Computed values

CrNi3 in P-6m2, (11-20) surface, 4.9 Å film
functional: DFT-PBEsol
remark: doubtful
vacuum work function: 4.45 eV

beta-Sn in I41/amd, Pb substituting for Sn, 3.12% Pb
functional: DFT-r2SCAN
DOS within ~0.4 eV of E_F: 0.456 states/eV per atom

BaSn5 in P6/mmm, (11-20) surface, 8.0 Å film
functional: DFT (LDA)
remark: doubtful
DOS within ~0.2 eV of E_F: 0.709 states/eV per atom

A15 AuTa3
functional: DFT-PBEsol
D_calc: 17.71 g/cc
mean nearest-neighbour distance: 2.665 Å
a-axis length: 5.176 Å
avg. distance from Ta to its 14 NNs: 3.008 Å
experimental value: a = 5.222 Å (Cr3Si type)

Al2SeS, sheet
functional: HSE06@PBE
remark: doubtful
EA: 3.73 eV

B2NAs in Cm
functional: optB88-vdW
DOS within ~0.4 eV of E_F: 0.036 states/eV per atom

cubic PdSi (001) surface in P213, 9.7-Å-thick slab
functional: DFT-PBEsol
vacuum work function: 4.69 eV

rhombohedral AlGaIn2O6 in R3
functional: r2SCAN0
computed maximum gap around the Fermi energy: 4.669 eV
computed energy gap between occupied and unoccupied states: 4.669 eV